Simulation summary

Crystal & Space group & Theory & Result \\
\hline
TaNb2W2Mo4 & C2/m & DFT (r2SCAN) & Drude plasma energy ħΩ_p 6.95 eV; √⟨v_F²⟩ 8.00 ×10⁵ m/s; ρ·λ 8.61 ×10⁻¹⁶ Ω m²; ω_p,min 6.64 eV; max. plasma freq. 7.34 eV; ρ_0λ along the best axis 7.84 ×10⁻¹⁶ Ω m² \\
Ti6GaSn & Pm-3 & DFT (r2SCAN) & Drude plasma energy ħΩ_p 2.79 eV; √⟨v_F²⟩ 2.45 ×10⁵ m/s; ρ·λ 16.9 ×10⁻¹⁶ Ω m²; current spin polarization 22 % \\
CaZrAu2Ga2 & P-6m2 & DFT (r2SCAN) & Drude plasma energy ħΩ_p 3.75 eV; √⟨v_F²⟩ 6.92 ×10⁵ m/s; ρ·λ 25.4 ×10⁻¹⁶ Ω m²; ω_p,min 3.22 eV; max. plasma freq. 3.99 eV; ρ_0λ along the best axis 25.2 ×10⁻¹⁶ Ω m² \\
CaPdPtIn & F-43m & DFT (r2SCAN) & Drude plasma energy ħΩ_p 6.35 eV; √⟨v_F²⟩ 8.21 ×10⁵ m/s; ρ·λ 10.3 ×10⁻¹⁶ Ω m² \\
ZrRuPtZn & F-43m & DFT (r2SCAN) & Drude plasma energy ħΩ_p 2.39 eV; √⟨v_F²⟩ 6.05 ×10⁵ m/s; ρ·λ 54.3 ×10⁻¹⁶ Ω m² \\
Hf2Nb2Al3 & P6/mmm & DFT (r2SCAN) & Drude plasma energy ħΩ_p 3.71 eV; √⟨v_F²⟩ 4.56 ×10⁵ m/s; ρ·λ 17.4 ×10⁻¹⁶ Ω m²; ω_p,min 3.58 eV; max. plasma freq. 3.96 eV; ρ_0λ along the best axis 17.1 ×10⁻¹⁶ Ω m² \\
Sr2Zn3Al4Ge & P-4m2 & DFT (r2SCAN) & Drude plasma energy ħΩ_p 4.16 eV; √⟨v_F²⟩ 6.81 ×10⁵ m/s; ρ·λ 20.9 ×10⁻¹⁶ Ω m²; ω_p,min 3.05 eV; max. plasma freq. 4.61 eV; ρ_0λ along the best axis 17.7 ×10⁻¹⁶ Ω m² \\
Ba8SrIn2 & Imm2 & DFT (r2SCAN) & Drude plasma energy ħΩ_p 0.77 eV; √⟨v_F²⟩ 1.31 ×10⁵ m/s; ρ·λ 117 ×10⁻¹⁶ Ω m²; ω_p,min 0.64 eV; max. plasma freq. 0.83 eV; ρ_0λ along the best axis 96.7 ×10⁻¹⁶ Ω m² \\
LaPt2Cu3 & Cmmm & DFT (r2SCAN) & Drude plasma energy ħΩ_p 4.41 eV; √⟨v_F²⟩ 6.16 ×10⁵ m/s; ρ·λ 16.6 ×10⁻¹⁶ Ω m²; ω_p,min 3.30 eV; max. plasma freq. 5.65 eV; ρ_0λ along the best axis 10.7 ×10⁻¹⁶ Ω m² \\
Sr2Rh4IrSn3 & P-4m2 & DFT (r2SCAN) & Drude plasma energy ħΩ_p 2.97 eV; √⟨v_F²⟩ 3.47 ×10⁵ m/s; ρ·λ 20.7 ×10⁻¹⁶ Ω m²; ω_p,min 2.75 eV; max. plasma freq. 3.37 eV; ρ_0λ along the best axis 14.0 ×10⁻¹⁶ Ω m² \\
Yb3Pt2Ga9 & Immm & DFT (r2SCAN) & Drude plasma energy ħΩ_p 2.79 eV; √⟨v_F²⟩ 3.37 ×10⁵ m/s; ρ·λ 23.7 ×10⁻¹⁶ Ω m²; ω_p,min 2.45 eV; max. plasma freq. 3.22 eV; ρ_0λ along the best axis 18.6 ×10⁻¹⁶ Ω m² \\
Y2Ni2Ga & Immm & DFT (r2SCAN) & Drude plasma energy ħΩ_p 3.90 eV; √⟨v_F²⟩ 4.34 ×10⁵ m/s; ρ·λ 14.8 ×10⁻¹⁶ Ω m²; ω_p,min 2.63 eV; max. plasma freq. 4.91 eV; ρ_0λ along the best axis 10.7 ×10⁻¹⁶ Ω m² \\
Sc2CoAuGa4 & Amm2 & DFT (r2SCAN) & Drude plasma energy ħΩ_p 3.62 eV; √⟨v_F²⟩ 4.62 ×10⁵ m/s; ρ·λ 18.2 ×10⁻¹⁶ Ω m²; ω_p,min 2.69 eV; max. plasma freq. 4.43 eV; ρ_0λ along the best axis 12.0 ×10⁻¹⁶ Ω m² \\
Hf6CoAl2 & P-62m & DFT (r2SCAN) & Drude plasma energy ħΩ_p 3.60 eV; √⟨v_F²⟩ 3.06 ×10⁵ m/s; ρ·λ 13.3 ×10⁻¹⁶ Ω m²; ω_p,min 1.98 eV; max. plasma freq. 5.57 eV; ρ_0λ along the best axis 6.42 ×10⁻¹⁶ Ω m² \\
La3Mg2Al7 & R-3m & DFT (r2SCAN) & Drude plasma energy ħΩ_p 2.98 eV; √⟨v_F²⟩ 4.55 ×10⁵ m/s; ρ·λ 27.2 ×10⁻¹⁶ Ω m²; ω_p,min 2.83 eV; max. plasma freq. 3.05 eV; ρ_0λ along the best axis 26.4 ×10⁻¹⁶ Ω m² \\
Cr2Ru5Ir & Amm2 & DFT (r2SCAN) & Drude plasma energy ħΩ_p 4.93 eV; √⟨v_F²⟩ 4.76 ×10⁵ m/s; ρ·λ 11.1 ×10⁻¹⁶ Ω m²; ω_p,min 4.76 eV; max. plasma freq. 5.08 eV; ρ_0λ along the best axis 10.1 ×10⁻¹⁶ Ω m² \\
Ti4WC5 & R-3m & DFT (r2SCAN) & Drude plasma energy ħΩ_p 3.98 eV; √⟨v_F²⟩ 5.63 ×10⁵ m/s; ρ·λ 18.6 ×10⁻¹⁶ Ω m²; ω_p,min 3.85 eV; max. plasma freq. 4.05 eV; ρ_0λ along the best axis 17.5 ×10⁻¹⁶ Ω m² \\
ScCuB & Cmcm & DFT (r2SCAN) & Drude plasma energy ħΩ_p 4.13 eV; √⟨v_F²⟩ 5.15 ×10⁵ m/s; ρ·λ 16.0 ×10⁻¹⁶ Ω m²; ω_p,min 1.88 eV; max. plasma freq. 5.07 eV; ρ_0λ along the best axis 11.2 ×10⁻¹⁶ Ω m² \\
Rh2PdSn4 & R-3m & DFT (r2SCAN) & Drude plasma energy ħΩ_p 5.66 eV; √⟨v_F²⟩ 8.12 ×10⁵ m/s; ρ·λ 12.9 ×10⁻¹⁶ Ω m²; ω_p,min 3.58 eV; max. plasma freq. 6.45 eV; ρ_0λ along the best axis 10.0 ×10⁻¹⁶ Ω m² \\
ScCrRu4Ga2 & P4/mmm & DFT (r2SCAN) & Drude plasma energy ħΩ_p 3.36 eV; √⟨v_F²⟩ 3.00 ×10⁵ m/s; ρ·λ 15.0 ×10⁻¹⁶ Ω m²; ω_p,min 2.66 eV; max. plasma freq. 3.67 eV; ρ_0λ along the best axis 12.9 ×10⁻¹⁶ Ω m² \\
Sr2Ca6Ru & Fm-3m & DFT (r2SCAN) & Drude plasma energy ħΩ_p 2.88 eV; √⟨v_F²⟩ 4.18 ×10⁵ m/s; ρ·λ 26.0 ×10⁻¹⁶ Ω m²; current spin polarization -23 % \\
Tl5U2Br12 & C2/m & r2SCAN+U & Drude plasma energy ħΩ_p 0.24 eV; √⟨v_F²⟩ 0.49 ×10⁵ m/s; ρ·λ 472 ×10⁻¹⁶ Ω m²; ω_p,min 0.03 eV; max. plasma freq. 0.41 eV; ρ_0λ along the best axis 162 ×10⁻¹⁶ Ω m² \\
LaAuSi & P-6m2 & DFT (r2SCAN) & Drude plasma energy ħΩ_p 3.02 eV; √⟨v_F²⟩ 3.26 ×10⁵ m/s; ρ·λ 22.9 ×10⁻¹⁶ Ω m²; ω_p,min 2.34 eV; max. plasma freq. 3.31 eV; ρ_0λ along the best axis 21.8 ×10⁻¹⁶ Ω m² \\
ScHf2Ru3 & P-3m1 & DFT (r2SCAN) & Drude plasma energy ħΩ_p 5.29 eV; √⟨v_F²⟩ 8.05 ×10⁵ m/s; ρ·λ 14.5 ×10⁻¹⁶ Ω m²; ω_p,min 5.16 eV; max. plasma freq. 5.34 eV; ρ_0λ along the best axis 14.2 ×10⁻¹⁶ Ω m² \\